zirconium aluminum oxide Zr6AlO (R-3, rhombohedral) | HSE06 | average volume per atom: 19.8 Å3/atom
InSn (P4/mmm), +2% uniaxial strain along [100] | LDA (remark: doubtful: the k-mesh, or the interpolation on it, may be too coarse) | average volume per atom: 25.7 Å3/atom
TiAs2O6Cl2 (P-3, trigonal) | LDA | average volume per atom: 18.5 Å3/atom
TaPd2Ni (P4/mmm), -2.4% biaxial strain in the (001) plane | r2SCAN+rVV10 | average volume per atom: 13.8 Å3/atom
GaBN2 (P-4m2) | r²SCAN | average volume per atom: 8.4 Å3/atom
PtPdSn (C2/m) | r²SCAN | average volume per atom: 17.1 Å3/atom
YCoAl2 (Cmcm) | r²SCAN | average volume per atom: 17.6 Å3/atom
CdSnGeZnSe4 (Pm) | PBEsol | average volume per atom: 25.2 Å3/atom
CdRhPdZn (F-43m) | rSCAN | average volume per atom: 15.2 Å3/atom
strontium gallium oxide Sr2GaO4 (I4/mmm, tetragonal) | LDA | average volume per atom: 13.0 Å3/atom
intermetallic Ta2Pd (I4/mcm, tetragonal) | r²SCAN | average volume per atom: 17.3 Å3/atom
CdZn3TeSSe2 (Amm2, orthorhombic) | LDA | average volume per atom: 24.0 Å3/atom